r2SCAN predicts that the (1-10) surface of Li2SrCaCu2Si2S8 in P1 has a specific surface energy of 0.42 J/m2.
r2SCAN predicts that the (11-23) Ru3OsSi4 surface in R3 (remark: may be polar) has a specific surface energy of 2.37 J/m2.
r2SCAN gives the (010) surface of Cu2Hg3Ga2S2Cl6 in C2/c a specific surface energy of 0.10 J/m2.
r2SCAN predicts that the (110) surface of MgAs4 in P21/c has a specific surface energy of 0.59 J/m2.
r2SCAN gives the (010) Li2Ti5Mo3O20 surface in Pnc2 a specific surface energy of 1.11 J/m2.
r2SCAN gives the (103) Sc2Pt2GeTe surface in I-42d a specific surface energy of 1.29 J/m2.
r2SCAN gives the (100) surface of Pd5GaAs in P4/mmm a specific surface energy of 1.33 J/m2.
r2SCAN+rVV10 gives the (12-32) W5Mo surface in P-3m1 a specific surface energy of 4.00 J/m2.
r2SCAN gives the (21-31) SrCo2Ga3Al6 surface in P6/mmm (without spin polarization) a specific surface energy of 1.34 J/m2.
r2SCAN+rVV10 gives the (20-23) Rh2IrTe3 surface in P63/mmc a specific surface energy of 0.70 J/m2.
r2SCAN predicts that the (210) PdF2 surface in Pa-3 has a specific surface energy of 0.84 J/m2.
r2SCAN+rVV10 gives the (001) CaPb4Se5 surface in I4/m a specific surface energy of 0.37 J/m2.
r2SCAN+rVV10 gives the (10-12) surface of Hf3TeS5 in P31m a specific surface energy of 0.55 J/m2.
r2SCAN gives the (01-12) Zr2Nb surface in P-3m1 a specific surface energy of 1.63 J/m2.
r2SCAN+rVV10 predicts that the (114) Zr2TiGeO8 surface in I-4 has a specific surface energy of 1.58 J/m2.
r2SCAN+rVV10 gives the (010) surface of (C2H6)(CH4)(HCl)2(PBrF2) in P1 (remark: perhaps lowered by a distortion) a specific surface energy of 0.08 J/m2.
PBEsol gives the (11-26) Po2Te3 surface in R-3m a specific surface energy of 0.33 J/m2.
r2SCAN predicts that the (001) surface of ScHf2ZrN4 in P4/mmm has a specific surface energy of 1.60 J/m2.
r2SCAN predicts that the (0001) ScAsS surface in P3m1 has a specific surface energy of 0.05 J/m2.
r2SCAN gives the (001) LiMg4InSi surface in P4/mmm a specific surface energy of 0.85 J/m2.
r2SCAN gives the (111) Al4SnTe4 surface in Pa-3 a specific surface energy of 0.45 J/m2.
r2SCAN gives the (213) LiMg2AuAs2 surface in I-42d a specific surface energy of 0.54 J/m2.
PBEsol gives the (210) surface of LiScRhSb in F-43m a specific surface energy of 1.36 J/m2.
r2SCAN gives the (21-31) Zr5Al3C surface in P63/mcm a specific surface energy of 1.91 J/m2.